Compound & Case & Theory & Remark & net areal density of Ir atoms added per cycle at 300 °C [atoms/nm²] & net areal density of Ir atoms added per cycle at 400 °C [atoms/nm²] \\
\hline
thermal ALD of Ir on Ir(100) from Ir(CH2CHCH2)(CO)3, then CH3OH & doses: 10 Pa for 2 s then 100 Pa for 10 s, with 5 s purges & a mean-field microkinetic model on rev-vdW-DF2 (worse than guessing on published processes) & this model missed its lab check; the precursor already loosens a ligand as it lands; the model has no sink for the precursor's carbon, so any that stays limits growth; by-products leave only because the model's crowding weakens their binding; unlimited, CVD-like growth from an endless supply of gas, with solid C favoured & 2.3 & 72 \\